a collision-limit estimate on ωB97M-V//PBE0-D3(BJ) run on gas-phase reaction Cr(dmp)3 → Cr(dmp)2 + dmp, dmp: 3-dimethylaminopropyl (remark: not checked against measurements) finished: log10 of an upper bound on the high-pressure rate constant in s⁻¹ (200 °C) = 5.0, log10 of an upper bound on the high-pressure rate constant in s⁻¹ (300 °C) = 8.0, log10 of an upper bound on the high-pressure rate constant in s⁻¹ (400 °C) = 10.1
a collision-limit estimate on CCSD(T)//PBE0-D3(BJ) run on the gas-phase reaction MnCp(CO)3 → MnCp(CO)2 + CO (remark: not checked against measurements; a ground state's spin is unsure) finished: log10 of an upper bound on the high-pressure rate constant in s⁻¹ (200 °C) = -6.3, log10 of an upper bound on the high-pressure rate constant in s⁻¹ (300 °C) = -1.9, log10 of an upper bound on the high-pressure rate constant in s⁻¹ (400 °C) = 1.1
a collision-limit estimate on ωB97M-V//PBE0-D3(BJ) run on gas-phase reaction SiCl3(OPh) → SiCl3 + OPh (remark: not checked against measurements) finished: log10 of an upper bound on the high-pressure rate constant in s⁻¹ (200 °C) = -26.0, log10 of an upper bound on the high-pressure rate constant in s⁻¹ (300 °C) = -18.0, log10 of an upper bound on the high-pressure rate constant in s⁻¹ (400 °C) = -12.3
a collision-limit estimate on ωB97M(2)//PBE0-D3(BJ) run on gas-phase reaction Al(guan)3 → Al(guan)2 + guan, guan: N,N'-diisopropyl-2-dimethylamidoguanidinato (remark: not checked against measurements) finished: log10 of an upper bound on the high-pressure rate constant in s⁻¹ (200 °C) = -25.3, log10 of an upper bound on the high-pressure rate constant in s⁻¹ (300 °C) = -16.9, log10 of an upper bound on the high-pressure rate constant in s⁻¹ (400 °C) = -11.1
a collision-limit estimate on ωB97M(2)//PBE0-D3(BJ) run on gas-phase reaction AlEt2Cl → AlEtCl + Et (remark: not checked against measurements) finished: log10 of an upper bound on the high-pressure rate constant in s⁻¹ (200 °C) = -15.7, log10 of an upper bound on the high-pressure rate constant in s⁻¹ (300 °C) = -9.4, log10 of an upper bound on the high-pressure rate constant in s⁻¹ (400 °C) = -5.0
a collision-limit estimate on PBE0-D3(BJ) run on gas-phase reaction [Au(Me-amd)]2 → 2 Au(Me-amd), Me-amd: N,N'-dimethylacetamidinato (remark: not checked against measurements) finished: log10 of an upper bound on the high-pressure rate constant in s⁻¹ (200 °C) = -30.5, log10 of an upper bound on the high-pressure rate constant in s⁻¹ (300 °C) = -21.5, log10 of an upper bound on the high-pressure rate constant in s⁻¹ (400 °C) = -15.1
a collision-limit estimate on ωB97M(2)//PBE0-D3(BJ) run on gas-phase reaction SiCl3(OSiMe3) → SiCl3 + OSiMe3 (remark: not checked against measurements) finished: log10 of an upper bound on the high-pressure rate constant in s⁻¹ (200 °C) = -44.1, log10 of an upper bound on the high-pressure rate constant in s⁻¹ (300 °C) = -32.9, log10 of an upper bound on the high-pressure rate constant in s⁻¹ (400 °C) = -25.1
a collision-limit estimate on ωB97M(2)//PBE0-D3(BJ) run on gas-phase reaction BMeF2 → BMeF + F (remark: not checked against measurements) finished: log10 of an upper bound on the high-pressure rate constant in s⁻¹ (200 °C) = -61.5, log10 of an upper bound on the high-pressure rate constant in s⁻¹ (300 °C) = -47.7, log10 of an upper bound on the high-pressure rate constant in s⁻¹ (400 °C) = -38.0
a collision-limit estimate on ωB97M(2)//PBE0-D3(BJ) run on gas-phase reaction MoBr3 → MoBr2 + Br (remark: not checked against measurements) finished: log10 of an upper bound on the high-pressure rate constant in s⁻¹ (200 °C) = -18.9, log10 of an upper bound on the high-pressure rate constant in s⁻¹ (300 °C) = -12.6, log10 of an upper bound on the high-pressure rate constant in s⁻¹ (400 °C) = -8.2
a collision-limit estimate on r²SCAN-D4//PBE0-D3(BJ) run on gas-phase reaction TiCp2(NEtMe)2 → TiCp2(NEtMe) + NEtMe (remark: not checked against measurements) finished: log10 of an upper bound on the high-pressure rate constant in s⁻¹ (200 °C) = 1.6, log10 of an upper bound on the high-pressure rate constant in s⁻¹ (300 °C) = 5.0, log10 of an upper bound on the high-pressure rate constant in s⁻¹ (400 °C) = 7.3
a collision-limit estimate on ωB97M(2)//PBE0-D3(BJ) run on gas-phase reaction Si(iPr)4 → Si(iPr)3 + iPr (remark: not checked against measurements) finished: log10 of an upper bound on the high-pressure rate constant in s⁻¹ (200 °C) = -16.8, log10 of an upper bound on the high-pressure rate constant in s⁻¹ (300 °C) = -10.1, log10 of an upper bound on the high-pressure rate constant in s⁻¹ (400 °C) = -5.5
a collision-limit estimate on ωB97M-V//PBE0-D3(BJ) run on gas-phase reaction CrCp(CO)2(NO) → Cr(CO)2(NO) + Cp (remark: not checked against measurements; the functionals disagree widely; spin-contaminated) finished: log10 of an upper bound on the high-pressure rate constant in s⁻¹ (200 °C) = -22.0, log10 of an upper bound on the high-pressure rate constant in s⁻¹ (300 °C) = -14.2, log10 of an upper bound on the high-pressure rate constant in s⁻¹ (400 °C) = -8.8